* Pt2Si (I4/mmm), (110) top surface, current along [1-11], single crystal with fully diffuse surfaces: r2SCAN + a Boltzmann size-effect model (remark: not checked against measurements; its bulk resistivity comes from a calculation that missed its lab check) electrical resistivity at T = 295 K for a square cross-section interconnect line with 5 nm width 31.0 μΩ cm, electrical resistivity at T = 295 K for a square cross-section interconnect line with 10 nm width 17.6 μΩ cm, electrical resistivity at T = 295 K for a square cross-section interconnect line with 20 nm width 10.8 μΩ cm